formula, symmetry, functional, result
Hf5Zr2C7, "I4/mmm, tetragonal", HSE06, density of electronic states g(E) within roughly 0.4 eV on either side of the Fermi level 0.101 states/eV per atom
ZnYInGeN4, "C2, monoclinic", TASK, median photon energy of the optical transitions 7.315 eV